monoclinic (P21/c) ZrO2 with Al on 3.12% of the cation sites, Y on 3.12% of the cation sites and compensating vacancies on 1.56% of the O sites, stress-free, one quasi-random Zr30AlYO63 cell / r²SCAN+rVV10 (remark: not checked against measurements) / VRH bulk modulus 175 GPa / G_VRH 92 GPa
aqueous reaction with reactants HF and GeH3(OH) and products H2O and GeH3F, undissociated molecules at 1 mol/L in pure water, no explicit solvent / PBE0-D3(BJ)/SMD//B3LYP-D4 (remark: checked against only a few measurements; the continuum hydrates HF too weakly) / Δ_rG(25 °C) -29.4 kJ mol⁻¹
diamond cubic Si (space group Fd-3m), Au on Si's site, charge +1, spin 1, about Cs symmetry, nucleus: Si with 4 Si at 2.35 to 2.36 Å, 5.95 Å from the atom with the most spin, mean of 2 alike / PBEsol on HSE06 geometries (remark: the ground state is unsure) / integrated spin magnetization in the atom's Voronoi volume 0.028 electrons
amorphous hydrogenated silicon nitride (SiN:H) with 20 atomic percent hydrogen (simulation cell Si44N62H26), reaction Si-H + HF → Si-F + H2 of one molecule with one Si-H bond, at one 1.48 Å bond picked for a low transition state, with the attacked Si bonded to H at 1.48, N at 1.71, N at 1.76 and N at 1.79 Å, and the leaving H to 1 Si / r²SCAN+rVV10 (remark: the glass is a bond-switching model; other bonds change too; the highest of 2 saddles; a higher saddle may lie on the way) / transition-state ΔZPE with respect to the free molecule and the bare glass -0.07 eV
reaction of adsorbed H2O with adsorbed O to give 2 adsorbed OH on Ru(10-15) / rev-vdW-DF2 (remark: the barrier may be too low, as DFT didn't follow the whole path) / oxygen-hydrogen distance in the activated complex (bond being broken) 1.22 Å / TS H···O distance (bond formation) 1.23 Å / TS imaginary mode frequency with a frozen slab (absolute value) 942 cm⁻¹ / net Bader charge on the adsorbate in the activated complex -0.94 e / ZPE correction to the forward barrier -0.10 eV
the reaction AlFI2* → AlFI* + I* on Al-terminated Al3Ti(110) / optB88-vdW//rev-vdW-DF2 (remark: the same calculation in rev-vdW-DF2 missed its lab check) / barrier height from the adsorbed reactant to the transition state 0.18 eV / E_TS − E(gas-phase reactant) -2.20 eV
elementary step AlHF* → AlH* + F* at the Al/Co-terminated (110) surface of CoAl / RPBE//rev-vdW-DF2 / barrier height from the adsorbed reactant to the transition state 1.63 eV
isolated system of one neutral chromium atom and one neutral iridium atom, lowest electronic state found, relative to the separate atoms / scalar-relativistic MP2 (remark: not checked against measurements; lacks spin-orbit coupling, which matters here; far from CCSD(T), as second order isn't enough) / interatomic potential at 1.3 Å 22.40 eV / interatomic potential at 1.4 Å 10.09 eV / interatomic potential at 1.5 Å 3.343 eV / interatomic potential at 1.6 Å -0.862 eV
moly disilicide (space group I4/mmm), Li solute, rich limits set by the pure elements or spontaneous vacancies, ignoring other compounds / optB86b-vdW on r²SCAN geometries (remark: not checked against measurements; may not be converged with the cell's size; this route is in doubt) / equilibrium E_a for interstitial diffusion from the ground-state site, Mo-rich 4.91 eV / equilibrium E_a for interstitial diffusion from the ground-state site, Si-rich 4.22 eV
aqueous conversion of [Ge(C6H6O7)(OH)2(H2O)] (trigonal bipyramidal, singlet, ligand bound by 1 alcohol O and 1 carboxyl O, protonated at carboxyl O ×2) to [Ge(C6H7O7)(OH)3] (tetrahedral, singlet, ligand bound by 1 alcohol O, protonated at carboxyl O ×3), balanced by liquid water; ligand, in any protonation state: citrate / PBE0-D3(BJ)/SMD//B3LYP-D4 with no outer waters (remark: not checked against measurements) / change in standard Gibbs free energy at 25 °C 7.4 kJ mol⁻¹
indium gallium zinc oxide (space group P2/m), tungsten–oxygen complex (W_In–O_i), Ga and Zn ordered in rows, charge +3, C1 symmetry, atom: the defect's O, with 1 O and 1 W as neighbours / DFT (r2SCAN) (remark: further local modes may be missing) / Einstein frequency along the stiffest axis (all other atoms fixed) 772 cm⁻¹ / second-highest vibrational wavenumber from the single-atom partial Hessian (all other atoms frozen) 546 cm⁻¹ / Einstein-oscillator wavenumber ν̃_E for one atom vibrating along its axis of smallest force constant in an otherwise rigid lattice 217 cm⁻¹
methylated amorphous SiO2 with 2.8 Si-CH3/nm² and 1.4 OH/nm² (model of SiOCH), reaction RuCpEt(CO)2 → Ru(C5H5)Et(CO)* + CO (RuCpEt(CO)2 = dicarbonyl(cyclopentadienyl)(ethyl)ruthenium) at a full inhibitor layer of acetic acid (bound by AcOH + OH* → C2H3O2* + H2O; 0.7 per nm²), 1.45 nm² cell / r²SCAN+rVV10 (remark: not checked against measurements; one patch of a glass that a learned potential made; the slab may have a lower form) / energy of the adsorbed products relative to the separated reactants 1.48 eV / ΔE_rxn (separated reactants → separated products) 1.72 eV
LiAl (space group Fd-3m), Al vacancy / DFT (r2SCAN) (remark: this method missed its lab check on diffusion in compounds; its lowest form is Li vacancy plus Li on Al's site) / migration barrier E_m 1.46 eV / E_m relative to the lowest metastable minimum on the path 1.01 eV
gaseous Ru(Me-amd)3, Me-amd: N,N'-dimethylacetamidinato / ωB97M-V//PBE0-D3(BJ) / spin multiplicity 2S+1 of the electronic ground state 2
gaseous SnMe(NH2)3, name: triamido(methyl)tin / r²SCAN-D4//ωB97X-D3(BJ) (remark: not checked against measurements; the ion is at best metastable) / EA_ad 0.05 eV / E(neutral) − E(anion) at the anion's equilibrium geometry 1.03 eV
InAs (F-43m) with Sn on 3.12% of the In sites (5.6×10²⁰ cm⁻³), periodic array of neutral dopants, at the undoped r2SCAN+rVV10 lattice, no spin-orbit coupling / TASK on r²SCAN geometries (remark: the same calculation in HSE06 missed its lab check) / calculated change in the gap between the host-like VBM and CBM on doping -0.081 eV
Σ5 (001) twist grain boundary in bcc Mo / DFT (r2SCAN) / radius of the largest interstitial hole, to the nearest nucleus 2.09 Å
t-phase ZrO2 (space group P42/nmc) with 6.25 cation% Y and 6.25 cation% Nb, stress-free, one quasi-random Zr28Y2Nb2O64 cell / DFT (r2SCAN) (remark: not checked against measurements) / ε_∞ (mean) 5.07
Ca/Mo co-substituted Pca2₁ HfO2 (Ca on 6.25% of cation sites, Mo on 6.25% of cation sites), stress-free, one quasi-random Hf28Ca2Mo2O64 cell, uniform polarization reversal with the polar and spacer layers swapping roles / DFT (PBEsol) (remark: the same calculation in r2SCAN+rVV10 missed its lab check; another path to the same state is lower; real films switch at far lower fields) / intrinsic coercive field from the maximum slope of the switching path, forward 10.3 MV/cm / intrinsic E_c from the steepest slope of the path (backward) 11.3 MV/cm
gold (space group Fm-3m), in shear on (110) along [001], other stresses relaxed / DFT (r2SCAN) (remark: past the first instability in r2SCAN) / Au–Au distance for the most elongated Au–Au neighbor pair under 10.5% shear strain 3.061 Å / Au–Au distance for the most elongated Au–Au neighbor pair under 12.2% shear strain 3.091 Å / Au–Au distance for the most elongated Au–Au neighbor pair under 14% shear strain 3.123 Å / Au–Au distance for the most elongated Au–Au neighbor pair under 15.8% shear strain 3.157 Å / Au–Au distance for the most elongated Au–Au neighbor pair under 17.5% shear strain 3.192 Å
elemental tantalum (space group Im-3m) / hybrid DFT (HSE06) (remark: not checked against measurements) / ρ₀λ product (constant mean free path approximation) 4.47 ×10⁻¹⁶ Ω m²
porous organosilicate glass (SiCOH) with two methyl groups to three Si (modelled as Si27C18O45H54), reaction Si-O + HCl → Si-Cl + H-O of one molecule with one Si-O bond, at one 1.62 Å bond picked as typical, with the attacked Si bonded to 3 O and 1 C, and the leaving O to 2 Si at an angle of 141° to the bond, before the molecule comes / r²SCAN+rVV10 (remark: the glass is a bond-switching model) / net Bader charge of the silicon atom under attack 3.15 e / partial charge (Bader) on the leaving O -1.64 e
F-43m InP containing 6.1×10²⁰ cm⁻³ of S_P defects (3.12% of P sites), periodic array of neutral dopants, at the undoped r2SCAN+rVV10 lattice, no spin-orbit coupling / TASK on r²SCAN geometries (remark: the same calculation in HSE06 missed its lab check) / calculated change in the gap between the host-like VBM and CBM on doping -0.070 eV
rhombohedral yttrium oxide fluoride, boron-on-oxygen substitution (B_O) / DFT (r2SCAN) (remark: this charge state isn't settled) / Bader charge of the B atom in charge state +5 2.37 e / Bader charge of the B atom in charge state +3 0.99 e / Bader charge of the B atom in charge state +1 -0.30 e / Bader charge of the B atom in charge state -1 -1.49 e / Bader charge of the B atom in charge state -2 -1.84 e / Bader charge of the B atom in charge state -3 -2.16 e
phosphosilicate glass with one P to eight Si (modelled as Si32P4O74), reaction P=O + NH3 → P(NH2)-OH of one molecule with one P=O bond, at one 1.45 Å bond picked for a low transition state, with the attacked P bonded to 4 O, and the double bond's O to 1 P / r²SCAN+rVV10 (remark: this method missed its lab check on reaction energies; the glass is a bond-switching model) / energy change on reaction, starting from the free gas and the gas-free glass (negative when favoured) 0.35 eV
amorphous oxide with a metal composition of In:Ga:Zn = 4:1:1, O atom (neighbours Zn at 1.93 Å (which has 4 O), Zn at 1.95 Å (5 O), In at 2.08 Å (5 O); 2.64 Å from the defect) at interstitial H (charge -1; as H on metal; nearest metals In at 1.8 Å, In at 1.9 Å, Zn at 3.1 Å, In at 3.3 Å and Ga at 3.3 Å) / LAK ΔSCF on r²SCAN geometries (remark: not checked against measurements; a learned potential made the glass; usually not the lowest form at this charge; without the cell's charged background, about 0.2 eV higher per unit of positive charge) / O 1s XPS binding energy shift vs. the mean over O atoms in the defect-free film -1.07 eV
aluminium nitride, rhenium-on-aluminum substitution (Re_Al) / G0W0 from r²SCAN + r²SCAN relaxation energies (remark: spin-orbit coupling matters here, and is left out; less sure for a partly filled d or f shell; a charge may not be stable; an unsure finite-size correction; the host's gap may be too narrow; not converged with the cell's size; not checked against measurements) / transition level ε(4+/3+) measured from the VBM 0.31 eV
amorphous oxide with a metal composition of In:Ga:Zn = 1:1:2, mean spectrum of 32 random O atoms, defect-free, 1 eV broadening, energy scale calibrated to ZnO's measured peak / r²SCAN with half a core hole (remark: not checked against measurements; a learned potential made the glass) / O K-edge XANES peak cross-section (only peak) 1.00 Mb
the reaction SiClI2* → SiI2* + Cl* on Ni/Si-terminated NiSi(111) / r²SCAN+rVV10//rev-vdW-DF2 (remark: the same calculation in rev-vdW-DF2 missed its lab check) / barrier height from the adsorbed reactant to the transition state 0.26 eV
reaction BC* → B* + C* on Ni-terminated δ-Ni2Si(100) (axes b < a < c) / r²SCAN+rVV10//rev-vdW-DF2 (remark: the same calculation in rev-vdW-DF2 missed its lab check) / barrier height from the adsorbed reactant to the transition state 1.49 eV
amorphous In-Ga oxide (In:Ga = 1:2), O atom (bonded to 1 In and 2 Ga; 3.82 Å from the defect) at interstitial H (charge +1; as a hydroxyl; nearest metals Ga at 2.4 Å, Ga at 2.4 Å, Ga at 2.7 Å, Ga at 2.8 Å and Ga at 3.0 Å) / HSE06 on r²SCAN geometries (remark: such values missed their lab check; a learned potential made the glass; includes a lasting rearrangement of the glass; the sign means little, as η is near 1) / ¹⁷O C_Q 4.87 MHz
reaction NH2* + NH* → NH3* + N* on N-terminated ε-TaN(10-11) / r²SCAN+rVV10//rev-vdW-DF2 (remark: not checked against measurements) / ΔE_rxn (species adsorbed separately) 1.27 eV